Calculated properties

At the HSE06 level, wurtzite AlN with Zn on 25% of the cation sites and W on 8.33% of the cation sites (stress-free, one quasi-random Al32Zn12W4N48 cell, single domain) (remark: not checked against measurements) shows a piezoelectric constant e33 of 1.27 C/m², a piezoelectric constant e31 of -0.36 C/m², a piezoelectric constant e15 of -0.24 C/m² and a piezoelectric constant e31,f of a clamped film of -0.79 C/m².

According to r²SCAN+rVV10, wurtzite GaN with La on 33.3% of the cation sites ((0001) film at -3% biaxial strain, one quasi-random Ga32La16N48 cell, single domain) (remark: not checked against measurements; functionals disagree widely) has a piezoelectric constant e33 of -0.52 C/m².

According to r²SCAN+rVV10, AlN (wurtzite), B content 25% of all cation sites, adjacent basal planes filled in turn by B (Al₃₆B₁₂N₄₈ periodic cell, no epitaxial constraint, relaxed lattice, free of domain walls) (remark: not checked against measurements) has a piezoelectric constant e33 of 1.36 C/m², a piezoelectric constant e31 of -0.43 C/m², a piezoelectric constant e15 of -0.38 C/m² and a piezoelectric constant e31,f of a clamped film of -0.81 C/m².

According to LDA, Sm-substituted polar orthorhombic HfO₂ with Sm on 6.25% of cation sites and 1.56% of the O sites vacant to compensate it (zero stress, single Hf₃₀Sm₂O₆₃ SQS, single domain, axis 1 ∥ long axis, axis 3 ∥ P (fluorite reference)) (remark: not checked against measurements) has a piezoelectric constant e33 of -1.53 C/m², a piezoelectric constant e31 of -1.13 C/m², a piezoelectric constant e32 of -1.39 C/m², a piezoelectric constant e15 of -0.13 C/m² and a piezoelectric constant e24 of 0.68 C/m².

At the r²SCAN+rVV10 level, Y-substituted polar orthorhombic HfO₂ with Y on 6.25% of cation sites and 1.56% of the O sites vacant to compensate it (biaxially strained (0%) (111) film, one Hf₃₀Y₂O₆₃ special quasi-random supercell, monodomain state, direction 1 the long axis and direction 3 the polar axis, with P measured from fluorite) (remark: not checked against measurements) shows a piezoelectric constant e33 of -1.28 C/m², a piezoelectric constant e31 of -1.33 C/m², a piezoelectric constant e32 of -1.37 C/m², a piezoelectric constant e15 of -0.18 C/m² and a piezoelectric constant e24 of 0.61 C/m².

At the LDA level, Lu-substituted polar orthorhombic Hf₀.₅Zr₀.₅O₂ with Lu on 6.25% of cation sites and 1.56% of the O sites vacant to compensate it (zero stress, single Hf₁₅Zr₁₅Lu₂O₆₃ SQS, single domain, axis 1 ∥ long axis, axis 3 ∥ P (fluorite reference)) (remark: not checked against measurements) shows a piezoelectric constant e33 of -1.44 C/m², a piezoelectric constant e31 of -0.90 C/m², a piezoelectric constant e32 of -1.40 C/m², a piezoelectric constant e15 of -0.10 C/m² and a piezoelectric constant e24 of 0.73 C/m².

At the LDA level, Ga-substituted polar orthorhombic Hf₀.₅Zr₀.₅O₂ with Ga on 12.5% of cation sites and 3.12% of the O sites vacant to compensate it (biaxially strained (0%) (001) film, one Hf₁₄Zr₁₄Ga₄O₆₂ special quasi-random supercell, monodomain state, direction 1 the long axis and direction 3 the polar axis, with P measured from fluorite) (remark: not checked against measurements) shows a piezoelectric constant e33 of -1.49 C/m², a piezoelectric constant e31 of -0.81 C/m², a piezoelectric constant e32 of -1.69 C/m², a piezoelectric constant e15 of -0.05 C/m² and a piezoelectric constant e24 of 0.78 C/m².

According to LDA, wurtzite AlN with 8.33% Ca and 8.33% Si on the cation sublattice ((0001) thin film under -3% biaxial strain, one quasirandom Al₄₀Ca₄Si₄N₄₈ supercell, monodomain state) (remark: not checked against measurements) has a piezoelectric constant e33 of 1.09 C/m², a piezoelectric constant e31 of -0.71 C/m², a piezoelectric constant e15 of -0.66 C/m² and a piezoelectric constant e31,f of a clamped film of -1.04 C/m².

At the LDA level, wurtzite ZnO with Be on 50% of the cation sites (stress-free, one quasi-random Zn24Be24O48 cell, single domain) (remark: not checked against measurements; functionals disagree widely) shows a piezoelectric constant e33 of 0.83 C/m².

According to r²SCAN, Zn-substituted polar orthorhombic ZrO₂ with Zn on 3.12% of cation sites and 1.56% of the O sites vacant to compensate it (biaxially strained (-2%) (111) film, one Zr₃₁ZnO₆₃ special quasi-random supercell, monodomain state, direction 1 the long axis and direction 3 the polar axis, with P measured from fluorite) (remark: not checked against measurements) has a piezoelectric constant e33 of -1.88 C/m², a piezoelectric constant e31 of -1.49 C/m², a piezoelectric constant e32 of -2.08 C/m², a piezoelectric constant e15 of -0.22 C/m² and a piezoelectric constant e24 of 0.71 C/m².

According to LDA, wz-ZnO with a cation-site Mg concentration of 33.3% (zero stress, one Zn₃₂Mg₁₆O₄₈ special quasirandom structure (SQS), single-domain) (remark: not checked against measurements) has a piezoelectric constant e33 of 1.45 C/m², a piezoelectric constant e31 of -0.67 C/m², a piezoelectric constant e15 of -0.50 C/m² and a piezoelectric constant e31,f of a clamped film of -1.48 C/m².

According to HSE06, Lu,Nb-codoped polar orthorhombic ZrO₂ (Pca2₁) with 12.5% Lu and 12.5% Nb on the cation sites (zero stress, single Zr₂₄Lu₄Nb₄O₆₄ SQS, single domain, axis 1 ∥ long axis, axis 3 ∥ P (fluorite reference)) (remark: not checked against measurements) has a piezoelectric constant e33 of -1.77 C/m², a piezoelectric constant e31 of -3.00 C/m², a piezoelectric constant e32 of -2.21 C/m², a piezoelectric constant e15 of -0.48 C/m² and a piezoelectric constant e24 of 0.69 C/m².

At the r²SCAN+rVV10 level, Sc,Ta-codoped polar orthorhombic ZrO₂ (Pca2₁) with 12.5% Sc and 12.5% Ta on the cation sites (zero stress, single Zr₂₄Sc₄Ta₄O₆₄ SQS, single domain, axis 1 ∥ long axis, axis 3 ∥ P (fluorite reference)) (remark: not checked against measurements) shows a piezoelectric constant e33 of -1.65 C/m², a piezoelectric constant e31 of -2.04 C/m², a piezoelectric constant e32 of -1.92 C/m², a piezoelectric constant e15 of -0.34 C/m² and a piezoelectric constant e24 of 0.70 C/m².

At the LDA level, wurtzite GaN with 8.33% Be and 8.33% Si on the cation sublattice (zero stress, one Ga₄₀Be₄Si₄N₄₈ special quasirandom structure (SQS), single-domain) (remark: not checked against measurements) shows a piezoelectric constant e33 of 0.71 C/m², a piezoelectric constant e31 of -0.45 C/m², a piezoelectric constant e15 of -0.28 C/m² and a piezoelectric constant e31,f of a clamped film of -0.62 C/m².

According to PBEsol, wz-AlN with a cation-site B concentration of 2.08% (zero stress, one Al₄₇BN₄₈ special quasirandom structure (SQS), single-domain) (remark: not checked against measurements) has a piezoelectric constant e33 of 1.57 C/m², a piezoelectric constant e31 of -0.63 C/m², a piezoelectric constant e15 of -0.33 C/m² and a piezoelectric constant e31,f of a clamped film of -1.10 C/m².

According to LDA, wurtzite AlN with 8.33% Mg and 8.33% Si on the cation sublattice ((0001) thin film under -3% biaxial strain, one quasirandom Al₄₀Mg₄Si₄N₄₈ supercell, monodomain state) (remark: not checked against measurements) has a piezoelectric constant e33 of 1.11 C/m², a piezoelectric constant e31 of -0.82 C/m², a piezoelectric constant e15 of -0.59 C/m² and a piezoelectric constant e31,f of a clamped film of -1.12 C/m².

At the PBEsol level, wurtzite AlN with 16.7% Zn and 16.7% Zr on the cation sublattice ((0001) thin film under +2% biaxial strain, one quasirandom Al₃₂Zn₈Zr₈N₄₈ supercell, monodomain state) (remark: not checked against measurements) shows a piezoelectric constant e33 of 2.85 C/m², a piezoelectric constant e31 of -0.59 C/m², a piezoelectric constant e15 of -0.20 C/m² and a piezoelectric constant e31,f of a clamped film of -2.24 C/m².

At the PBEsol level, wurtzite GaN with 8.33% Zn and 8.33% Si on the cation sublattice ((0001) thin film under +2% biaxial strain, one quasirandom Ga₄₀Zn₄Si₄N₄₈ supercell, monodomain state) (remark: not checked against measurements) shows a piezoelectric constant e33 of 0.97 C/m², a piezoelectric constant e31 of -0.23 C/m², a piezoelectric constant e15 of -0.18 C/m² and a piezoelectric constant e31,f of a clamped film of -0.48 C/m².

According to HSE06, wz-ZnO with a cation-site Cd concentration of 50% (zero stress, one Zn₂₄Cd₂₄O₄₈ special quasirandom structure (SQS), single-domain) (remark: not checked against measurements) has a piezoelectric constant e33 of 1.34 C/m², a piezoelectric constant e31 of -0.56 C/m², a piezoelectric constant e15 of -0.44 C/m² and a piezoelectric constant e31,f of a clamped film of -1.37 C/m².

At the r²SCAN level, wurtzite AlN with 12.5% In and 12.5% La on the cation sublattice (zero stress, one Al₃₆In₆La₆N₄₈ special quasirandom structure (SQS), single-domain) (remark: not checked against measurements) shows a piezoelectric constant e33 of 1.50 C/m², a piezoelectric constant e31 of -0.59 C/m², a piezoelectric constant e15 of -0.50 C/m² and a piezoelectric constant e31,f of a clamped film of -1.13 C/m².

At the r²SCAN level, wz-Al₀.₇₅Sc₀.₂₅N with a cation-site B concentration of 8.33% ((0001) thin film under -3% biaxial strain, one quasirandom Al₃₂Sc₁₂B₄N₄₈ supercell, monodomain state) (remark: not checked against measurements) shows a piezoelectric constant e33 of 1.40 C/m², a piezoelectric constant e31 of -0.67 C/m², a piezoelectric constant e15 of -0.53 C/m² and a piezoelectric constant e31,f of a clamped film of -1.23 C/m².

At the r²SCAN+rVV10 level, wurtzite GaN with 25% Mg and 12.5% Ta on the cation sublattice (zero stress, one Ga₃₀Mg₁₂Ta₆N₄₈ special quasirandom structure (SQS), single-domain) (remark: not checked against measurements) shows a piezoelectric constant e33 of 1.26 C/m², a piezoelectric constant e31 of -0.42 C/m², a piezoelectric constant e15 of -0.26 C/m² and a piezoelectric constant e31,f of a clamped film of -0.91 C/m².

At the PBEsol level, polar orthorhombic (Pca21) ZrO2 with Y on 6.25% of the cation sites and compensating vacancies on 1.56% of the O sites ((111) film at +2% biaxial strain, one quasi-random Zr30Y2O63 cell, single domain, axis 1 the long one and 3 along the polarization as counted from fluorite) (remark: not checked against measurements) shows a piezoelectric constant e33 of -1.32 C/m², a piezoelectric constant e31 of -1.97 C/m², a piezoelectric constant e32 of -1.94 C/m², a piezoelectric constant e15 of -0.30 C/m² and a piezoelectric constant e24 of 0.82 C/m².

At the LDA level, wz-Al₀.₆₇Sc₀.₃₃N with a cation-site Ga concentration of 50% (zero stress, one Ga₂₄Sc₁₆Al₈N₄₈ special quasirandom structure (SQS), single-domain) (remark: not checked against measurements) shows a piezoelectric constant e33 of 2.00 C/m², a piezoelectric constant e31 of -0.64 C/m², a piezoelectric constant e15 of -0.28 C/m² and a piezoelectric constant e31,f of a clamped film of -1.82 C/m².